Simulation summary

Crystal  Symmetry  System  Method  Remark  Substitution energy [eV]
Pb3Sn2S2Se3  R3m  Te substituting for S (next to 6 Pb), 1 in 8  vdW-DF3-opt1  doubtful: it includes the strain energy of another functional's geometry  0.88
TiIrZnGa  F-43m  Cd substituting for Ga, 1 in 8  r2SCAN  -  1.11
Pb3Sn2HgSe6  P-1  Au incorporated on the Pb sublattice (Au_Pb) (site 2 of 2), site fraction 1/9  PBEsol  -  1.47
BaPt2Cd4  P42/mnm  Zn substituting for Cd, 1 in 16  r2SCAN  -  0.01
Ba2Au4Ga3Sb  C222  K substituting for Ba, 1 in 6  HSE06  -  1.47
ZrTeS4  -  Nb incorporated on the Te sublattice (Nb_Te) in a sheet, site fraction 1/6  HSE06  doubtful: it includes the strain energy of another functional's geometry  -3.45
CdHg6Te7  Cm  I incorporated on the Te sublattice (I_Te) (site 2 of 7), site fraction 1/21  OFR2  doubtful: it includes the strain energy of another functional's geometry  -0.09
Ge2Si13C  Cm  P incorporated on the Si sublattice (P_Si) (site 13 of 13), site fraction 1/39  r2SCAN  -  0.02